Calculated properties

Rb$_{2}$NbBr$_{2}$I$_{4}$ (C2/m) | vdW-DF3-opt1 (remark: doubtful: it includes the strain energy of another functional's geometry) | ΔH$_{f}$ -1.38 eV per atom
Au$_{2}$HgGeTe$_{2}$S$_{2}$ (C2) | GGA-PBEsol | average distance from the Au site to its 4 nearest neighbors 2.742 Å